r²SCAN+rVV10 predicts that a free-standing cubic (P-43m) HfO2(111) slab with 3 cation layers (bare slab, symmetry preserved) (remark: not checked against measurements; keeps its phase only while its symmetry is held) has a spacing between cation layers 1 and 2 (counted from the face with the higher vacuum level) of 2.873 Å and a spacing between cation layers 2 and 3 (counted from the face with the higher vacuum level) of 2.873 Å.
r²SCAN+rVV10 gives a freestanding (111)-oriented ZrO2 thin film 5 cation layers thick, cut from the ferroelectric orthorhombic Pca2_1 phase (polar c axis, 4 O adsorbed as peroxide per 46 Å² cell on each surface) (remark: not checked against measurements) a spacing between cation layers 1 and 2 (counted from the polarization's positive face) of 3.041 Å, a spacing between cation layers 2 and 3 (counted from the polarization's positive face) of 2.981 Å, a spacing between cation layers 3 and 4 (counted from the polarization's positive face) of 3.004 Å and a spacing between cation layers 4 and 5 (counted from the polarization's positive face) of 3.115 Å.